{"compound": "CuSr2I6", "space_group": "C2/m", "method": "r²SCAN+rVV10", "E_form [eV atom⁻¹]": -1.57}
{"compound": "Zn3Be2Se5", "space_group": "R3m", "method": "MACE-MPA-0 (machine-learned potential)", "E_form [eV atom⁻¹]": -0.71}
{"compound": "Al2MgTe4", "space_group": "P-42m", "method": "DFT-PBEsol", "E_form [eV atom⁻¹]": -0.51}
{"compound": "AuRbO2", "space_group": "Cmcm", "method": "DFT-PBEsol", "E_form [eV atom⁻¹]": -0.87}